First-principles data

With r²SCAN on rescaled RPBE geometries, we obtain for diffusion of interstitial He in Co (No. 194) (ferromagnetic state) (remark: not checked against measurements; this functional tends to overestimate metals' moments) a migration barrier for diffusion along [001] (without zero-point energy) of 0.11 eV and a migration barrier for diffusion along [001] (with zero-point energy from RPBE) of 0.06 eV.
Calculations on diffusion of interstitial S in Si2 Ta1 (No. 180) (in its equilibrium configuration S kicks out a host Si atom and occupies its site) with RPBE on rescaled r²SCAN geometries (remark: not checked against measurements; reaching this path from the most stable site may cost more) yield a migration barrier for diffusion along [001] (without zero-point energy) of 0.63 eV and a migration barrier for diffusion along [001] (with zero-point energy from r2SCAN) of 0.61 eV.
With r2SCAN, we obtain for diffusion of interstitial Cl in N1 Ta1 (No. 187) (in its equilibrium configuration Cl kicks out a host N atom and occupies its site) (remark: not checked against measurements; the small cell strains the interstitial, raising its energy; the small cell strains the saddle, raising its energy; a lower path may have been missed; reaching this path from the most stable site may cost more) a migration barrier for diffusion along [001] (without zero-point energy) of 4.13 eV and a migration barrier for diffusion along [001] (with zero-point energy) of 4.12 eV.
Calculations on diffusion of interstitial P in N1 Ti2 (No. 136) (in its equilibrium configuration P kicks out a host N atom and occupies its site) with r²SCAN+rVV10 on rescaled r²SCAN geometries (remark: not checked against measurements; the lowest interstitial has a host atom off its site, which may take a high barrier to reach; in the undisturbed crystal it would dissolve less, bind to vacancies more strongly and perhaps move faster; a lower path may have been missed; reaching this path from the most stable site may cost more) yield a migration barrier for diffusion along [001] (without zero-point energy) of 0.66 eV and a migration barrier for diffusion along [001] (with zero-point energy from r2SCAN) of 0.64 eV.
With r2SCAN, we obtain for diffusion of interstitial Cl in Ir1 O2 (No. 136) (in its equilibrium configuration Cl kicks out a host O atom and occupies its site) (remark: not checked against measurements; an unconverged hop may be higher; a lower path may have been missed; reaching this path from the most stable site may cost more) a migration barrier for diffusion along [001] (without zero-point energy) of 0.67 eV and a migration barrier for diffusion along [001] (with zero-point energy) of 0.64 eV.